According to harmonic transition-state theory on RPBE//rev-vdW-DF2, the reaction Al(N(CH3)2)3* → Al(N(CH3)2)2* + N(CH3)2* on Al/Ni-terminated NiAl(110) precovered with 3.0 (EtCp) per nm² (1.64 nm² surface supercell) (remark: it may split as it lands; the layer rearranges into a higher form than its reference, and a lower one may exist; may be too fast, as any rise to the separated fragments isn't counted; the reactant is unbound in this method, so this means little) has a 200 °C forward rate constant, log10(k/s⁻¹) of -29.5, a 300 °C forward rate constant, log10(k/s⁻¹) of -22.7 and a 400 °C forward rate constant, log10(k/s⁻¹) of -18.0.

According to HSE06 hybrid DFT, an interstitial H atom adjacent to Si incorporated on the In sublattice (H_i–Si_In) in zinc-blende indium(III) phosphide in F-43m (lowest-energy structure taken separately for each charge) (remark: the pair may not be bound) has a ΔV_rel (q = +2, E_F = E_V) of 0.4 Å3, a V_rel (q = +2, E_F = CBM) of 28.7 Å3, a minimum dE_f/dε over defect orientations for biaxial tensile strain in the (001) plane, q = +2, E_F at the VBM of -28 meV/%, a (dE_f/dε_∥)_max over orientations, (001) biaxial strain, tension positive, q = +2, E_F = E_VBM of 12 meV/%, a minimum ∂E_form/∂ε over orientations, uniaxial tension along [110] with lateral relaxation, charge state +2, Fermi level at E_v of -39 meV/% and a maximum strain derivative of the defect formation energy over orientations, uniaxial tension along [110], charge state +2, Fermi level at the VBM of 11 meV/%.

At the ωB97M-V/C-PCM//B3LYP-D4 level, the aqueous cleavage of the B-O bond of BF2-OSi(OH)3 (a cluster model of borosilicate glass) by F⁻ with NH4⁺ (associative reaction path, 1 M etchant as a preformed complex, 3 added explicit waters) (remark: this method missed its lab check) shows a Gibbs free energy barrier at 25 °C (largest rise from the reactants or any preceding minimum, including off-path minima) of 107.2 kJ mol⁻¹ and a common logarithm of the transition-state theory (TST) rate per bond per second with 1 molar pre-associated etchant at 25 °C of -6.0.

According to rev-vdW-DF2, the bond scission of adsorbed Al(CH3)Cl2 that gives AlCl2* and CH3* on the Al-terminated (10-11) surface of Ni2Al3 has an Al-C bond length in the transition state (breaking bond) of 2.63 Å, a rigid-slab imaginary frequency at the first-order saddle point, given as a positive number of 28 cm^-1, a net atomic Bader charges summed over the adsorbate in the transition state of -1.43 e and a ZPE correction to E_a,fwd of -0.02 eV.

At the rev-vdW-DF2//r2SCAN+rVV10 level, the reaction CCTBA → CO* + C11H10Co2O5* (dissociative adsorption) on bare monoclinic HfO2(-111) (1.31 nm² cell) (remark: r2SCAN+rVV10 missed its lab check on barriers; a higher saddle may lie on the way; a lower path may exist; a more strongly bound state lies off this path) shows a ΔE‡ (from the adsorbed state) of 2.57 eV and a maximum uphill energy along the reaction pathway, from any state to any later one of 2.57 eV.

According to r2SCAN meta-GGA, a C interstitial adjacent to Cl incorporated on the C sublattice (C_i–Cl_C) in 4H-silicon carbide in P6_3mc (h configuration on the C sublattice, M(q = +1) = 0 μ_B, M(q = 0) = 1 μ_B, with the q = +1 state metastable) (remark: it has rearranged away from the named sites; this method missed its lab check) has a transition level ε(+1/0) measured from the VBM of 1.83 eV and a transition level ε(+1/0) measured down from the CBM of 0.78 eV.

At the rev-vdW-DF2 level, CH2C adsorbed on Si/Ti-terminated Ti5Si3(0001) (remark: the program warned about an electronic state; an adsorbed atom has sunk below the surface) shows a ΔWF on adsorption, 1.44 nm² per adsorbate of -0.19 eV and a highest adsorbate normal-mode frequency (harmonic approximation) of 2639 cm^-1.

According to r2SCAN+rVV10, an unsupported (100) nanosheet comprising 6 cationic layers of orthorhombic Pbcn-ZrO2 (1 adsorbed H2O per face per 29 Å² surface unit cell, indices based on a 5.0 × 5.6 × 5.2 Å unit cell) (remark: not checked against measurements; the Pbcn crystal isn't quite a minimum; the bare film is only metastable; sensitive to the arrangement of H) has an ionisation energy minus that of the adsorbate-free film (taken from the bulk valence band edge, mean of both sides) of -0.64 eV.

According to optB88-vdW//rev-vdW-DF2, CH3CH(CH2)CH3 ligand loss, Al(CH3CH(CH2)CH3)3* → Al(CH3CH(CH2)CH3)2* + CH3CH(CH2)CH3*, on the Al-terminated RuAl(100) surface carrying 13.6 preadsorbed O atoms per nm² (1.61 nm² surface supercell) (remark: the same calculation in rev-vdW-DF2 missed its lab check on clean surfaces' barriers; the layer has a lower arrangement that the search missed; the saddle has no imaginary mode on a rigid slab; the surface itself rearranges; the layer rearranges into a lower form than its reference; the search may have missed a lower arrangement of the layer; may include a further rebuilding of the surface; the clean surface was searched harder than the layer; it binds differently on the clean surface) has a ΔE_a,app (covered − clean), with gas-phase reference states of -1.61 eV.

According to CCSD(T)//ωB97X-D3(BJ), dissociative ionization of gas-phase C2F5CH=CH2 by electron impact to give H⁺ + CF3CF2CHCH + 2e⁻ (parent molecule: 3,3,4,4,4-pentafluoro-1-butene) has an E_th (thermochemical, 0 K) of 18.39 eV.

According to LAK on r2SCAN geometries, a Ga atom (bonded to 5 O; 3.28 Å from the defect) at interstitial H (charge -1; as H on metal; nearest metals Ga at 1.7 Å, Zn at 1.9 Å, Ga at 2.5 Å, Ga at 2.6 Å and Ga at 3.2 Å) in amorphous InGaZnO_x (In/Ga/Zn molar ratio 1/4/1) (remark: such values missed their lab check; a learned potential made the glass; usually not the lowest form at this charge) has a ⁷¹Ga quadrupolar coupling constant C_Q of -16.1 MHz.

According to ωB97M-V/C-PCM//B3LYP-D4, the aqueous reaction NH2OH + H16Si10 (SMILES [SiH2]1[SiH]2[SiH2][SiH]3[SiH2][SiH]1[SiH2][SiH]([SiH2]2)[SiH2]3) → H17NOSi10 (SMILES NO[Si]12[SiH2][SiH]3[SiH2][SiH]([SiH2][SiH]([SiH2]3)[SiH2]1)[SiH2]2) + H2 (undissociated species, c = 1 mol/L, pure H2O as implicit solvent only) (remark: checked against only a few measurements) has a free-energy change ΔG from reactants to products at 25 °C of -35.0 kJ mol⁻¹.